crystal & space group & case & theory & remark & result \\
\hline
Mg$_2$CoN$_2$ (magnesium cobalt nitride) & Cmme, no. 67 & (001)-oriented surface & r²SCAN+rVV10 & - & ionization potential 4.6 eV \\
TmTcN$_2$ (thulium technetium nitride) & Pnma, no. 62 & (103)-oriented surface & r2SCAN meta-GGA & on (103), next to Tc & dissociative adsorption barrier of gas-phase CH$_4$ (r2SCAN) 0.12 eV; DFT-r2SCAN reaction barrier for CH$_4$ dissociation from the adsorbed molecular precursor 0.37 eV; transition-state (TS) energy for CH$_4$ splitting at the r2SCAN level 0.12 eV \\